Calculated properties

B3C2N5 in P3m1 was studied in r2SCAN+rVV10, where its G-modulus equals 155 GPa and its modulus of elasticity equals 374 GPa.
Within r2SCAN, SmNiGa in Pnma is found to have a ΔE$_f$ of -0.62 eV per atom.
Tl2Hf5N4 in R-3m was studied in r2SCAN, where its cell volume per atom equals 14.9 Å³ per atom.
Within r2SCAN, intermetallic HfTa$_2$Ga$_4$ in I4/mmm, no. 139 is found to have a net magnetic moment μ of 0.00 μB per atom.
Mg$_3$CrN$_4$ (magnesium chromium nitride) in P$\bar{4}$3m, no. 215 was studied in r2SCAN+rVV10, where its net magnetic moment μ equals 0.00 μB per atom.
Within r2SCAN+rVV10, Bi$_2$Se$_3$ (bismuth selenide) in P6$_3$mc, no. 186 is found to have a net magnetic moment μ of 0.00 μB per atom.
Cs2Ba2HfNb2O10 in Fmm2 was studied in r2SCAN, where its density equals 6.43 g cm⁻³, its decomposition energy (negative if stable) equals 0 meV per atom and its cohesive energy of the solid equals 6.20 eV per atom.
Within r2SCAN, Sc$_3$O$_2$Se$_2$ in R$\bar{3}$m, no. 166 is found to have a cell volume per atom of 16.1 Å³ per atom.